HSE06 on r²SCAN geometries run on amorphous InGaZnO4 with a low mass density of 5.24 g cm⁻³, O atom (bonded to 2 Ga and 1 Zn at 1.84 to 1.93 Å), melt-quench model no. 5, without defects (remark: such values missed their lab check; a learned potential made the glass) finished: NQCC C_Q for ¹⁷O = 5.71 MHz